Calculated properties

Formula & Case & Theory & Remark & Enthalpy of reaction at 298 K [eV] \\
\hline
reaction 1/3 AlH3(N(CH3)3)(g) + 1/4 [CuCl]4(g) → Cu(s) + 1/3 AlCl3(g) + 1/3 N(CH3)3(g) + 1/2 H2(g) & - & CCSD(T) with measured sublimation enthalpies & - & -0.79 \\
reaction 2 Co(iPr-dad)2(g) + SiHCl3(g) → Co2Si(s) + 21/2 C2H4(g) + 8 HCN(g) + 3 CH4(g) + 3 HCl(g) & iPr-dad: 1,4-diisopropyl-1,4-diazabutadiene & ωB97M-V with measured sublimation enthalpies and rev-vdW-DF2's formation energy of the solid & this method missed its lab check & 15.86 \\
reaction Co(acac)3(g) + 2/3 Si3H8(g) → CoSi2(s) + 3 CH3CCH(g) + 6 CO(g) + 43/6 H2(g) & acac: acetylacetonate & ωB97M-V with measured sublimation enthalpies and rev-vdW-DF2's formation energy of the solid & this method missed its lab check & 9.22 \\
the reaction MoOCl4(g) + 4/3 Al(CH3)3(g) → Mo(s) + 4/3 AlCl3(g) + CO(g) + 3/2 H2(g) + 3 CH3(g) & - & CCSD(T) with measured sublimation enthalpies & - & 1.55 \\
reaction Ru(Me-amd)2(CO)2(g) → Ru(s) + 2 CH3CHNCH3(g) + CH2NH(g) + HCN(g) + 2 CO(g) & Me-amd: N,N'-dimethylacetamidinate & ωB97M-V with measured sublimation enthalpies & this method missed its lab check & 3.08 \\
reaction Ni(CH2CHCH2)Cp(g) + 3/2 Si2H6(g) → NiSi2(s) + CpH(g) + SiH3CH2CHCH2(g) + 5/2 H2(g) & - & ωB97M-V with measured sublimation enthalpies and rev-vdW-DF2's formation energy of the solid & this method missed its lab check & -3.05 \\
reaction Pt(MeCp)(CH3)3(g) + 26 H2O2(g) → Pt(s) + 9 CO2(g) + 34 H2O(g) & - & ωB97M(2) with measured sublimation enthalpies & the same calculation in ωB97M-V missed its lab check & -87.24 \\
reaction Ni(CH2CHCH2)Cp(g) + 1/3 HCHO(g) → Ni(s) + 5/3 CpH(g) + 1/3 H2O(g) & - & ωB97M(2) with measured sublimation enthalpies & the same calculation in ωB97M-V missed its lab check & 0.74 \\
reaction Ti(N(CH3)2)3Cp(g) + 2 H2(g) + 2 SiH4(g) → TiSi2(s) + 3 HCN(g) + 8 CH4(g) & - & ωB97M(2) with measured sublimation enthalpies and rev-vdW-DF2's formation energy of the solid & the same calculation in ωB97M-V missed its lab check & -2.90 \\
the reaction Ir(cod)Cp(g) + 67/2 N2O(g) → Ir(s) + 12 CO2(g) + CO(g) + 67/2 N2(g) + 17/2 H2O(g) & cod: 1,5-cyclooctadiene & ωB97M(2) with measured sublimation enthalpies & the same calculation in ωB97M-V missed its lab check & -101.16 \\
deposition of solid W from gaseous WF$_6$ and CH$_3$CH$_2$OH by WF$_6$ + 3 CH$_3$CH$_2$OH → W + 3 CH$_3$CHO + 6 HF, with all other species gaseous & - & ωB97M(2) with measured sublimation enthalpies & the same calculation in ωB97M-V missed its lab check & 4.43 \\
reaction Mo((CH3)3CN)2(N(CH3)2)2(g) + 2/3 Si3H8(g) → MoSi2(s) + 2 (CH3)3CNH2(g) + 2 CH3NCH2(g) + 5/3 H2(g) & - & ωB97M-V with measured sublimation enthalpies and rev-vdW-DF2's formation energy of the solid & this method missed its lab check & -2.71 \\
RhH(PF$_3$)$_4$(g) + 1/4 O$_2$(g) → Rh(s) + 4 PF$_3$(g) + 1/2 H$_2$O(g) & - & ωB97M-V with measured sublimation enthalpies & this method missed its lab check & 0.24 \\
reaction 2 Ni(EtCp)2(g) + 3 Al(CH3)3(g) + 5/2 H2(g) → Ni2Al3(s) + 4 cyclo[C(CHCH3)CHCHCHCH](g) + 9 CH4(g) & - & ωB97M(2) with measured sublimation enthalpies and rev-vdW-DF2's formation energy of the solid & the same calculation in ωB97M-V missed its lab check & -3.32 \\